Calculated properties

LAK on r²SCAN geometries gives an O atom (neighbours Ga at 1.85 Å (which has 4 O), Ga at 1.86 Å (4 O), Zn at 2.00 Å (4 O); 2.83 Å from the defect) at an O vacancy (charge +2; the missing O was bonded to 1 In and 2 Ga; nearest metals In at 2.1 Å, Ga at 2.6 Å, Ga at 2.7 Å, Ga at 2.8 Å and Zn at 3.0 Å) in glassy InGaZnO4 (remark: such values missed their lab check; a learned potential made the glass; includes a lasting rearrangement of the glass) a C_Q(¹⁷O) of 4.81 MHz and an EFG tensor asymmetry of 0.80.